{"compound": "ScTeZr", "space_group": "No. 129", "system": "substitutional In on the Sc site, 1/8 substitution", "method": "PBEsol", "ΔE_sub [eV]": 2.50}
{"compound": "PtS3SeZr", "space_group": "No. 156", "system": "substitutional Sb on the S site (site 3 of 3), 1/12 substitution", "method": "LDA", "remark": "doubtful: it includes the strain energy of another functional's geometry", "ΔE_sub [eV]": 2.54}
{"compound": "O7Sc3V", "space_group": "No. 20", "system": "substitutional Sn on the vanadium site, 1/4 substitution", "method": "HSE06", "remark": "doubtful: it includes the strain energy of another functional's geometry", "ΔE_sub [eV]": 5.60}
{"compound": "B6CrHf2", "space_group": "No. 162", "system": "substitutional Ti on the Hf site, 1/6 substitution", "method": "SevenNet-0 (machine-learned potential)", "ΔE_sub [eV]": -0.24}
{"compound": "CoSiTa", "space_group": "No. 216", "system": "substitutional vanadium on the Ta site, 1/8 substitution", "method": "HSE06", "remark": "doubtful: it includes the strain energy of another functional's geometry", "ΔE_sub [eV]": 0.49}
{"compound": "2H-SiC", "space_group": "P63mc", "system": "Zn substituting for Si, 1 in 18", "method": "PET-OMat-S (machine-learned potential)", "ΔE_sub [eV]": 4.02}
{"compound": "P3RbZn4", "space_group": "No. 166", "system": "substitutional Te on the P site (4-fold site), 1/12 substitution", "method": "PBEsol+D3", "remark": "doubtful: it includes the strain energy of another functional's geometry", "ΔE_sub [eV]": 0.11}
{"compound": "MgRh4TiZn2", "space_group": "No. 123", "system": "substitutional Ga on the Zn site (site 1 of 2), 1/8 substitution", "method": "PET-MAD-S 1.6 (machine-learned potential)", "ΔE_sub [eV]": -0.98}